NaSbTeSe (P2$_{1}$2$_{1}$2$_{1}$, no. 19), gap: HSE06, wavelength: 589, thickness: 500 | r2SCAN with spin-orbit coupling, by independent particles and with the shift to HSE06's gap | spread of the onset of absorption between polarisations with spin-orbit coupling: 0.33 eV | absorption coefficient at 589 nm with spin-orbit coupling: 30.34 per μm | limiting solar efficiency of a film 500 nm thick with spin-orbit coupling: 24.9 % | electronic permittivity by independent particles with spin-orbit coupling: 18.96